pyrite-type RuTe$_2$, +3% biaxial strain in (001), no Poisson relaxation
functional: DFT (PBE)
mean NN distance: 2.702 angstrom
shortest bond length from Ru to its first coordination sphere: 2.702 angstrom
distance from ruthenium to the furthest atom in its first coordination sphere: 2.747 angstrom